Calculated properties

H⁺ release from aqueous [Zn(C2H7O7P2)(H2O)4]⁺ to form dissolved [Zn(C2H6O7P2)(H2O)4], ligand, in any protonation state: 1-hydroxyethane-1,1-diphosphonate by PBE0-D3(BJ)/SMD//B3LYP-D4 with no outer waters and a literature proton hydration energy (remark: the same calculation in ωB97M-V/SMD missed its lab check; the method's mean absolute error on like measurements is 4.1 log units) -> −log₁₀ Ka (T = 25 °C) -1.7
monoclinic gallium sesquioxide, Fe-Zn pair (Fe_Ga–Zn_Ga), charge -1, spin 5/2, on the Ga site with 4 O at a mean 1.84 Å and the Ga site with 6 O at a mean 2.00 Å, about C1 symmetry, nucleus: O with 3 Ga at 1.85 to 2.09 Å and 1 Fe at 2.15 Å, 2.15 Å from the atom with the most spin by r2SCAN on HSE06 geometries (remark: in a test radical the isotropic part was over 25% off the all-electron value) -> ¹⁷O isotropic hyperfine coupling constant -10.7 MHz, uniaxial hyperfine constant b of the oxygen-17 nucleus (A∥ = a + 2b) -2.75 MHz
clean (001)-oriented monoclinic HfO2 surface, surface Hf atom (bonded to 5 O, and to F of the adsorbate; 0.9 Å below the adsorbate-free surface's top heavy atom; Hf-O 2.01 to 2.19 Å, Hf-adsorbate F 2.12 Å) beside reacted hexafluorobutadiene (split into C4F4 (on Hf and O) and 2 × F (on Hf)), θ = 0.95 nm⁻² by r2SCAN on r2SCAN+rVV10 geometries (remark: the surface is metastable, as it has a lower form; other products may be lower) -> ground-state q_Bader(Hf) 2.65 e, Bader charge of Hf with the core hole (hole charge included) 2.80 e
reaction Ti(N(CH3)2)2Cl* → Ti(N(CH3)2)2* + Cl* on Si/Ti-terminated Ti5Si3(0001) by harmonic transition-state theory on r2SCAN+rVV10//rev-vdW-DF2 (remark: the same calculation in rev-vdW-DF2 missed its lab check on barriers; run without spin, with rev-vdW-DF2's change with spin added; the program warned about an electronic state) -> decadic logarithm of the forward rate coefficient in s⁻¹ at 200 °C 7.5, decadic logarithm of the forward rate coefficient in s⁻¹ at 300 °C 8.5, decadic logarithm of the forward rate coefficient in s⁻¹ at 400 °C 9.1, 300 °C reverse rate constant per site at unit coverages, log10(k/s⁻¹) 4.5
amorphous oxide of In and Zn in the atomic ratio 1:1, Zn atom (bonded to 4 O at 1.92 to 2.02 Å) (the lower in coupling of 2 such), undefected host, quenched structure no. 7 by HSE06 on r2SCAN geometries (remark: such values missed their lab check; a learned potential made the glass) -> zinc-67 quadrupolar coupling C_Q 17.2 MHz
Ge(001) with an overlayer of HfO2, O atom (bonded to 3 Hf at 2.05 to 2.20 Å; 3.4 Å from the defect's centre; 1.9 Å into the amorphous HfO2 from the interface) at a Ge dangling bond (backed by three Ge) (charge -1; 0.2 Å into the Ge from the interface) in a stack by r2SCAN ΔSCF on HSE06 geometries (remark: atoms' shifts narrowly missed their lab check; one small model of the interface; includes a wider rearrangement of the stack) -> O 1s core-level shift relative to the same atom in the defect-free structure 0.16 eV
Zn in the symmetric tilt Σ3(112)/[1-10] GB of fcc Ir, most open Ir substitutional site, solute coverage 1/0.72 nm⁻² by r2SCAN meta-GGA (remark: this method missed its lab check) -> solute binding energy relative to a substitutional site in bulk Ir, negative if bound -0.09 eV
reaction Ta(HN(CH3)2)(N(CH3)2)4(NH2)* → Ta(N(CH3)2)4(NH2)* + HN(CH3)2* on N-terminated ε-TaN(10-11) by optB88-vdW//rev-vdW-DF2 (remark: this method puts whole depositions too far uphill) -> reaction energy E_rxn, non-interacting separate adsorbates -2.63 eV
atomic B adsorbate on the Si-terminated ZrSi2 (021) facet, with c < a < b, 1.6 boron atoms per square nanometre, most stable binding site by BEEF-vdW on rescaled rev-vdW-DF2 geometries (remark: the same calculation in rev-vdW-DF2 missed its lab check on pure metals) -> E_ads(B) vs. BH3(g) − 3/2 H2(g) (exothermic if < 0) -0.59 eV
diffusion of the interstitial H along the coincidence interface of IrAl(110) with O-terminated α-quartz SiO2(0001), matched at 10:6 surface cells, rotated by 0°, SiO2 strained by 1.4% and -0.6% by DFT (PBEsol) (remark: the same calculation in r2SCAN missed its lab check; an idealized interface) -> migration energy along [001] 1.25 eV, migration energy along [1-10] 0.93 eV, lowest activation energy for migration along the boundary minus that in the bulk 0.38 eV, migration barrier in the easiest direction minus the bulk's, plus the segregation energy -2.11 eV
near-interface Si dangling bond (back bonds: 2 Si, 1 O) in Al2O3 on Si(001), 0.6 Å into the Si from interface 2, the lower (001) face of Si against Al2O3, total charge 0, reaction: Si• + HF → Si-F + H by HSE06 + transition-state theory with a kT/h prefactor (remark: one path at one site in one model; the released atom ends up bonded, not free; an end point may not be fully relaxed; more than one step, with one saddle converged; not checked against measurements) -> base-10 logarithm of the reverse rate constant (s⁻¹) including zero-point energy at 125 °C -8.7, base-10 logarithm of the reverse rate constant (s⁻¹) including zero-point energy at 400 °C 0.4
antipolar orthorhombic (Pbca) HfO2 with Ca on 3.12% of the cation sites and Nb on 6.25% of the cation sites, stress-free, one quasi-random Hf29Nb2CaO64 cell by HSE06 on r2SCAN+rVV10 geometries (remark: not checked against measurements) -> ΔE vs. Pca2_1 -13.3 meV per formula unit
short-circuited WN/wz-Al0.86B0.14N/WN heterostructure (W-terminated electrodes, all layers (0001)-oriented), 8 cation layers, ordered alloy with the minority cation in zigzag chains, NiAs-structure WN electrodes strained to the film's in-plane lattice, single domain by TASK on r2SCAN+rVV10 geometries (remark: the same calculation in HSE06 missed its lab check; the electrode is strained by up to 5.5%; an interface reacted) -> Φn (P pointing away from the interface) 2.92 eV, Schottky barrier for electrons ΦBn (P toward the contact) 3.21 eV, hole Schottky barrier height with polarization pointing away from the interface 3.21 eV, hole SBH at the interface on the head side of the polarization vector 2.92 eV
Rh (Fm-3m), free-standing 3.08 nm thick (111) film, 14 atomic layers, with 8 H atoms/nm² adsorbed in an ordered layer on the top face by r2SCAN meta-GGA (remark: this method missed its lab check on elements' work functions; magnetic here, unlike the bulk, perhaps spuriously) -> average work function of the top and bottom surfaces 5.18 eV
magnesium monoxide (Fm-3m), Ti-H pair (Ti_Mg–H_i), charge state 0, C_3v symmetry by HSE06 at r2SCAN's lattice -> d(H–Ti) at the defect 1.618 Å
cleavage of the Zr-O bond in ZrF3-OSi(OH)3 (a model cluster for Zr silicate) by aqueous H3PO4, 3 additional explicit water molecules, 1 M etchant, pathway in which the metal first binds the incoming group by PBE0-D3(BJ)/SMD//B3LYP-D4 (remark: this method missed its lab check; the metal has fewer neighbors than in many solids, so may react far more easily than its film; the metal may hold too few waters; ωB97M-V's barriers on metals are below measured ones; forms with a further bridge, which can be much lower, were left out) -> ΔG‡(25 °C, largest rise from reactants or any earlier minimum) 35.6 kJ/mol, log10 of the Eyring rate constant per bond (s⁻¹) at 25 °C and 1 M etchant 6.6
alpha-gallium mononitride, Ge-Mn pair (Ge_Ga–Mn_Ga), energetically preferred configuration in each charge state by HSE06 hybrid DFT (remark: not checked against measurements) -> minimum principal component of the elastic dipole tensor for q = 0 (positive = expansive) 2.9 eV, P2 (q = 0), elastic dipole tensor eigenvalue with P1 ≤ P2 ≤ P3 (positive for expansion) 3.3 eV, elastic dipole tensor, max. principal value (q = 0, > 0 for expansion) 4.4 eV
a-Si3N4 with 4.3 NH2/nm² and 4.3 NH/nm², O atom (in a molecule with no bond to the surface; bonded to H and C; accepting an H bond from N, donating an H bond to N) of intact adsorbed EtOH, θ = 0.86 nm⁻² by r2SCAN+rVV10 (remark: one small patch, and a learned potential made the glass; the surface is metastable, as it has a lower form) -> d(O–H) 0.99 Å, d(O–C) 1.42 Å, H-to-acceptor distance in the hydrogen bond received from nitrogen 2.28 Å, donated H-bond length (H···N) 1.92 Å, perpendicular height above the outermost heavy atom of the adsorbate-free substrate -0.4 Å
a-SiO2 surface at a coverage of 4.1 OH/nm², band of the bend of OH bonded to Hf (mixed with the torsion of OH bonded to Si; one mode per cell) at the reacting site before the step O-H* + O-Hf(OH)3* → (O)2Hf(OH)2* + H2O (earlier: HfCl4 binds at O-H and loses Cl as HCl, then H2O replaces the grafted group's Cl with OH, releasing HCl (three times)), 1.5 nm² supercell by DFT (PBEsol) (remark: not checked against measurements; one small patch, and a learned potential made the glass; less sure, as it couples to atoms that were held; rough, from few k-points) -> infrared intensity per cell, sum of the two in-plane polarizations 140 km/mol
attack of two HF molecules in water that cleaves the Si–O bond of Si(OH)F2-OSi(OH)3 (a molecular model of SiO2), 3 additional explicit water molecules, 1 M preassociated etchant, alternative associative pathway, not the lowest path found by LC-ωPBE-D3(BJ)/SMD//B3LYP-D4 (remark: this method missed its lab check) -> ΔG‡(25 °C, largest rise from reactants or any earlier minimum) 42.5 kJ/mol
clean Ge(111)-(2×2) with adatoms, reaction Si(SiH3)4(g) → Si(SiH3)3* + SiH3* (dissociative adsorption; Si(SiH3)3 goes to the Ge adatom and SiH3 to the Ge rest atom) at an adatom and the nearest rest atom (bare Ge and bare Ge), surface cell area 1.66 nm² by r2SCAN+rVV10 (remark: not checked against measurements) -> precursor-state adsorption energy before reaction (negative = bound) -0.57 eV, energy of the product relative to the separated reactants -1.60 eV
gas-phase dissociation MnCp(CO)2(CNMe)⁺ → MnCp(CO)2 + CNMe⁺, CNMe: methyl isocyanide by ωB97M-V//ωB97X-D3(BJ) (remark: not checked against measurements; the double hybrid and the other functionals disagree; a ground state's spin is unsure) -> dissociation energy D_0 6.86 eV
amorphous In-Ga oxide (In:Ga = 1:2), O atom (bonded to 3 Ga; 3.27 Å from the defect) at interstitial H (charge -1; as a hydroxyl; nearest metals Ga at 2.5 Å, Ga at 2.6 Å, In at 2.8 Å, In at 3.0 Å and In at 3.1 Å) by r2SCAN meta-GGA (remark: not checked against measurements; a learned potential made the glass; metals trap two of the electrons, and in HSE06 such forms are almost never as stable as charge +1; includes a lasting rearrangement of the glass; without the cell's charged background, about 0.2 eV higher per unit of positive charge; with the core hole its sign may differ) -> initial-state contribution to the O 1s binding energy shift from the average over O atoms in the defect-free film -0.60 eV, O 1s binding energy shift in the initial-state approximation, relative to the same atom without the defect -0.18 eV
a-InGaZnO4 surface at a coverage of 6.9 OH/nm², band of the antisymmetric Zn-O stretch of O bonded to Al and two Zn (mixed with the skeletal bend at Al bonded to two Cl and two O; one mode per cell) at the reacting site before the step O-H* + O-AlCl2* → (O)2AlCl* + HCl (earlier: AlCl3 monomer binds at O-H and loses Cl as HCl), 1.2 nm² supercell by r2SCAN+rVV10 (remark: such values missed their lab check in r2SCAN+rVV10; one small patch, and a learned potential made the glass; other bonds also changed, which the equation doesn't show) -> harmonic frequency ω 472 cm-1, harmonic wavenumber with deuterium substituted for hydrogen 474 cm-1
hydroxylated tetragonal SrTiO3(001) surface with SrO termination in reconstructed form, carrying OH that bridge two Sr and lattice OH, after 1.7 OH per nm² were exchanged for F, reaction OH(surface) + HF(g) → F(surface) + H2O(g), surface unit cell of 1.21 nm² by (RPA+rSE)@PBEsol//r2SCAN+rVV10 (remark: not checked against measurements; rSE may overbind here) -> average reaction energy from zero to this coverage -0.82 eV
NH2O⁻-induced Si–C bond scission in Si(OH)2F–CH3 (low-k OSG cluster model) in aqueous solution, associative pathway, 3 additional explicit waters, etchant concentration 1 mol/L by ωB97M-V/C-PCM//B3LYP-D4 (remark: this method missed its lab check; B3LYP-D4 and ωB97M-V disagree, so the saddle may be misplaced) -> ΔG‡(25 °C, largest rise from reactants or any earlier minimum) 151.6 kJ/mol, log10 of the Eyring rate constant per bond (s⁻¹) at 25 °C and 1 M etchant -13.8
amorphous oxide of Ga and Zn in the atomic ratio 2:1, O atom (bonded to 2 Ga and 1 Zn; 3.22 Å from the defect) at interstitial H (charge +1; as a hydroxyl; nearest metals Ga at 2.3 Å, Zn at 2.5 Å, Zn at 2.5 Å, Ga at 2.9 Å and Ga at 3.1 Å) by LAK on r2SCAN geometries (remark: such values missed their lab check; a learned potential made the glass) -> C_Q (e²qQ/h) of ¹⁷O 5.29 MHz
Mo_4 cluster on the bare (0001) surface of hexagonal La2O3, best structure from the search, no reaction with the substrate by DFT (PBEsol) (remark: the same calculation in r2SCAN+rVV10 missed its lab check; a much lower form may have been missed; the program warned about an electronic state; the flat form isn't level) -> Eb/n relative to isolated adatoms (positive = attractive) 3.20 eV, energy to remove one atom from the cluster as an isolated adatom 4.14 eV, formation energy per atom with respect to bulk metal 2.77 eV, binding energy per atom relative to free atoms (positive = bound) 4.35 eV, ΔE of fission into supported clusters of size 2 and 2 2.93 eV
4H-SiC(0001) with each top-layer Si atom saturated by one H, recoil ejection of C from the surface, PKA: C with 4 C–Si bonds to the surface, depth from topmost atom: 2.10 Å, E_PKA = 19.71 eV, direction: outward normal, cell: 0.98 nm², temperature: 0 K, one trajectory by r2SCAN molecular dynamics -> potential energy change at 33.01 fs 14.40 eV, potential energy change at 43.8 fs 15.38 eV, potential energy change at 55.57 fs 17.61 eV, potential energy change at 69.99 fs 17.04 eV
ordered Mg0.75Cd0.25Te (P-43m), B-for-Te substitution, chemically ordered alloy by r2SCAN+rVV10 with HSE06 band edges (remark: such peaks were too low in GaN) -> peak emission energy Eem for electron capture at charge 0 (if radiative) 1.05 eV
Pca2₁ ZrO2 with 3.12% Y on cation sites and 1.56% Cl on anion sites, zero stress, one Zr31YO63Cl special quasirandom structure (SQS) by r2SCAN meta-GGA -> direction-averaged clamped-strain static permittivity 26.0, εaa(0) at fixed strain, a being the long axis 22.1, εb at fixed strain (static) 28.1, εcc(0) at fixed strain, c being the polar axis 27.9
Fe diffusion along the Σ7 (321)[-111] symmetric tilt grain boundary in fcc Al by r2SCAN meta-GGA (remark: this method missed its lab check; metastable, as the host can rebuild around the defect) -> energy of the Fe_Al–V_Al pair relative to the most stable Fe state there 0.62 eV